Ca4MgS5 (space group Immm), electrons / r2SCAN + spin-orbit coupling / highest power factor over relaxation time (300 K): 10 ×10¹⁰ W/(m K² s) / highest power factor over relaxation time (600 K): 28 ×10¹⁰ W/(m K² s) / highest power factor over relaxation time (900 K): 49 ×10¹⁰ W/(m K² s)